Simulation summary

* GaIn3Sb4 [#5], tin atom occupying an antimony lattice site (site 1 of 2), on 1 of 12 sublattice sites: DFT-PBEsol density of states within about 0.4 eV of the Fermi level 0.431 states/eV per atom
* AgCo2Cu4 [#160], gold atom occupying a cobalt lattice site (site 1 of 2), 12.5% Au substitution: DFT-PBEsol density of states within about 0.4 eV of the Fermi level 0.708 states/eV per atom, spin polarisation near the Fermi level -52.17 %, net spin moment of the cell 10.99 μB, largest spin moment on one atom 1.645 μB
* N6NbTi4Zr [#156], neutral nitrogen vacancy (site 3 of 6), 48-atom supercell: HISS (remark: doubtful: the cells may differ in a second way, such as a distortion that only some of them made, so their differences needn't come from the stated change) density of states within about 0.4 eV of the Fermi level 0.307 states/eV per atom
* BaC2Fe2 [#139], neutral barium vacancy, 25-atom supercell: SG4 density of states within about 0.4 eV of the Fermi level 0.705 states/eV per atom
* Pt2Se7TeTi2 [#6], neutral selenium vacancy (site 6 of 7), 24-atom supercell: DFT-r2SCAN density of states within about 0.4 eV of the Fermi level 0.392 states/eV per atom
* Cu4InPd [#216], neutral interstitial hydrogen atom, 24-atom supercell: HISS density of states within about 0.4 eV of the Fermi level 0.228 states/eV per atom
* CaFeGe2Ir [#119]: DFT-r2SCAN density of states within about 0.4 eV of the Fermi level 0.549 states/eV per atom, spin polarisation near the Fermi level -12.88 %, largest spin moment on one atom 2.803 μB
* Au5Ag6Cu [Immm], neutral Ag vacancy (next to 4 Ag, 6 Au and 2 Cu), 36-atom cell: DFT-PBEsol density of states within about 0.4 eV of the Fermi level 0.267 states/eV per atom